{"compound": "ferroelectric Pca2_1 Hf0.5Zr0.5O2(001) film sandwiched between W(110) electrodes under short-circuit conditions", "system": "8 cation planes thick, ordered alloy, bcc W strained to fit the film, abrupt single-domain model, polarization counted from cubic fluorite, with Ti in place of all the outermost cations at its top interface, polarized toward the top interface, planes counted from the interface that the polarization points away from", "method": "r²SCAN+rVV10", "remark": "not checked against measurements", "mean cation Bader charge in cation plane 1 [e]": 2.45, "mean cation Bader charge in cation plane 2 [e]": 2.67, "mean cation Bader charge in cation plane 3 [e]": 2.67, "mean cation Bader charge in cation plane 4 [e]": 2.67, "mean cation Bader charge in cation plane 5 [e]": 2.67, "mean cation Bader charge in cation plane 6 [e]": 2.67}